Si-site vacancy in the interface region of SiO2 on a 4H-SiC(1-100) substrate, 2.8 Å into the 4H-SiC from interface 1, at a site bonded to 4 C by DFT-r2SCAN (remark: one site in one model; one charge is only metastable; the same calculation in HSE06 missed its lab check) => -3/-4 trap level above the valence band edge of 4H-SiC 3.13 eV